DFT results

MgSr₃O [Pm3̄m, no. 221] was studied in DFT-HSE06 (remark: doubtful), where its density of states within about 0.2 eV of the Fermi level equals 0.524 states/eV per atom.
Within DFT-HSE06, GaIn₂Zr [I4/mmm, no. 139] is found to have a density of states within about 0.2 eV of the Fermi level of 0.258 states/eV per atom, a mean Fermi velocity of 8.435 10⁵ m/s, a shear modulus (Hill average) of 64.86 GPa, a Young's modulus (Hill average) of 157.9 GPa, an elastic constant C11 of 161.9 GPa and an elastic constant C12 of 85.66 GPa.
Within DFT-r2SCAN, Pd3Cu2Ge [Cmmm] (-1% uniaxial strain along [010]) is found to have a density of states within about 0.2 eV of the Fermi level of 0.252 states/eV per atom, an energy relative to the unstrained cell of 0.456 meV/atom and a uniaxial stress, positive in tension of -1.102 GPa.
Cu₂GeTe₃ (copper germanium telluride) [Imm2, no. 44] was studied in DFT-r2SCAN, where its density of states within about 0.2 eV of the Fermi level equals 0.155 states/eV per atom.
Within DFT-HSE06, Al₃TaCo₂ [Cmmm, no. 65] is found to have a density of states within about 0.2 eV of the Fermi level of 0.450 states/eV per atom.
Within LDA (VWN), SnLa₂Se [R3̄m, no. 166] is found to have a density of states within about 0.2 eV of the Fermi level of 0.467 states/eV per atom and a mean Fermi velocity of 3.223 10⁵ m/s.
Within rSCAN, CoVGe [P6₃/mmc, no. 194] (biaxial ε∥ = -2.4%, (0001) plane) (remark: doubtful: the average over energy may be far from the value at the Fermi level itself, and can even change the other way) is found to have a density of states within about 0.2 eV of the Fermi level of 0.941 states/eV per atom.
Pt₂TiSSe₅ [P3m1, no. 156] was studied in r2SCAN+D3(BJ), where its density of states within about 0.2 eV of the Fermi level equals 0.137 states/eV per atom.
Within AM05, famatinite (Cu₃SbS₄) is found to have a density of states within about 0.2 eV of the Fermi level of 0.258 states/eV per atom.
Within DFT-HSE06, AlPdTi [P6₃/mmc, no. 194] ((0001)-plane biaxial strain: +2%, cell clamped out of plane) is found to have a density of states within about 0.2 eV of the Fermi level of 0.477 states/eV per atom.
Within r2SCAN-L, blue gold (In₂Au) is found to have a density of states within about 0.2 eV of the Fermi level of 0.354 states/eV per atom and a mean Fermi velocity of 11.60 10⁵ m/s.
Zn5Cu4 [I4/mmm] (at 4 GPa) was studied in HSEsol, where its density of states within about 0.2 eV of the Fermi level equals 0.174 states/eV per atom.